| Crystal | Space group | Case | Theory | Remark | Result |
|---|---|---|---|---|---|
| orthorhombic Sc$_{3}$Cu | Pnma | - | r2SCAN+D3(BJ)-ATM | - | atomic volume 21 Å³/atom |
| Mo2S3Te | Pmc21 | sheet, 3 layers | DFT-LDA | doubtful: the gap is so narrow that the bands may be crossed or inverted | computed smallest direct gap 0.241 eV |
| orthorhombic ordered CdS$_{0.6}$Se$_{0.4}$(100) | Immm | 3.9-Å-thick slab | HSE06 hybrid DFT | doubtful: this k-mesh is coarse for a metal | ionization energy 6.1 eV |
| hexagonal TaNb$_{2}$VN$_{4}$ | P$\bar{6}$m2 | neutral point defect Nb$_\text{V}$, supercell size: 32 atoms, reference: pure elements | r2SCAN meta-GGA | - | defect formation enthalpy ΔH$_{f}$ -0.3 eV |